{"compound": "Ru", "space_group": "P63/mmc", "system": "randomly placed S atoms on Ru sites, 12.0 per 100 lattice sites", "method": "PBEsol", "remark": "many defects may have changed form on relaxing", "root-mean-square displacement of the atoms from their lattice sites [Å]": 0.25, "largest principal strain against the perfect crystal at equal volume (in any cell, uncertain by up to 2 points) [%]": 0.9}